First-principles data

AgZn2InTe4 (I-42m)
functional: r²SCAN+rVV10
magnetic moment: 0.00 μB/atom

Zr2TaNb6Pb (P4/mmm)
functional: r2SCAN
magnetic moment: 0.00 μB/atom

GaSbTe (Pnma)
functional: HSE06
theoretical lowest direct bandgap: 0.93 eV

LiGaTe2 (I-42d), temperature: 300
functional: Boltzmann equation in PET-MAD, on a structure that the potential relaxed and DFT didn't
off-diagonal share of the lattice thermal conductivity at room temperature in an MLIP-based BTE calculation: 1.14 %
fractional four-phonon scattering rate Γ_4/Γ_tot of heat-carrying phonons at room temperature from the Boltzmann transport equation (BTE) using an ML interatomic potential: 21.6 %
MFP below which phonons contribute 50% of κ_lat at room temperature (ML potential, BTE): 124.9 nm
MLIP lattice thermal conductivity in the a direction at room temperature from the phonon BTE: 5.48 W/m-K
BTE-calculated LTC along the b axis at room temperature using a machine-learning force field (MLFF): 5.48 W/m-K
lattice thermal conductivity κ_L in the c direction at room temperature from the phonon BTE with a machine learning interatomic potential: 7.52 W/m-K

Cs2RbHf3Ge3SbO16 (Cc), (001) surface
functional: r2SCAN
remark: may be polar
surface energy: 0.86 J/m²

Ga4SnO7 (Pmn21)
functional: MPB, on r²SCAN with the gap of HSE06
lower wavelength bound of a waveguide's anomalous-dispersion regime: 811 nm

LaIr4Sn2GeSb9 (P1)
functional: r²SCAN+rVV10
atomic volume: 23.4 A^3/atom

ordered PrDyBiO4Br0.5Cl0.5 (P4mm)
functional: r2SCAN
modulus of rigidity (G): 35 GPa
modulus of elasticity in tension: 88 GPa